DFT results

Formula	Case	Theory	Remark	¹⁷O QCC (C_Q) [MHz]
amorphous oxide of In and Ga in the atomic ratio 1:5	O atom (bonded to 3 Ga at 1.78 to 2.03 Å), defect-free, melt-quenched sample 3	HSE06 on r2SCAN geometries	such values missed their lab check; a learned potential made the glass	5.04